DFT results

- Cu-Ru-Ga compound Cu2RuGa in P4/mmm: r2SCAN site moments (Ru) 0.76 μB
- francium americium niobium oxide FrAmNb2O7 in Pmc2_1: r2SCAN site moments (Am) 5.42 μB
- NaMnVCl6 in P-31c: r2SCAN+U site moments (Mn) 4.50 μB, site moments (V) 1.77 μB
- sodium copper manganese selenide NaCuMnSe3 in P2_1/m: r2SCAN site moments (Cu) -0.07 μB, site moments (Mn) 3.60 μB
- Co6OF11 in Cm: r2SCAN+U site moments (O) 0.36 μB
- lithium protactinium neptunium oxide Li2PaNpO6 in R-3: r2SCAN site moments (Np) 1.83 μB, site moments (O) -0.03 μB
- iron chromium germanide Fe2CrGe in F-43m: r2SCAN site moments (Cr) -2.70 μB, site moments (Ge) 0.06 μB
- V2NiPd8 in C2/m: r2SCAN site moments (V) 1.58 μB, site moments (Ni) -1.01 μB